Computed values

Q: What does HSE06 on r2SCAN geometries give for Zn_Ge at a Lomer edge dislocation in cubic Ge (Fd-3m) (Burgers vector 1/2⟨110⟩, line along ⟨110⟩, glide plane (001), core structure: 5/7 ring, one defect per 16.1 Å of line) (remark: the same calculation in r2SCAN missed its lab check in Si; an electronic state is unsure; the crystal between the cell's cores is strongly sheared)?
A: The binding energy to the dislocation (positive = attractive) at a Fermi level 0.05 eV above the VBM is 1.11 eV and the binding energy to the dislocation (positive = attractive) at a Fermi level 0.14 eV above the VBM is 1.11 eV.

Task: estimate the HSE06 on r2SCAN geometries result for Si-site Ge at the Si-core 30° partial (Shockley type, basal plane) in hexagonal SiC (P6$_{3}$mc) (4H polytype, Burgers vector 1/3⟨1-100⟩, line along ⟨11-20⟩, glide plane (0001), core structure: glide set, with its core atoms paired along the line, one defect per 12.3 Å of line) (remark: the same calculation in r2SCAN missed its lab check in Si).
Answer: binding energy to the dislocation (positive = attractive) at a Fermi level 0.72 eV above the VBM 0.15 eV and binding energy to the dislocation (positive = attractive) at a Fermi level 2.96 eV above the VBM 0.14 eV